According to HSE06 hybrid DFT, K2AuBrCl3 (Amm2) has a volume per atom of 32 A^3/atom.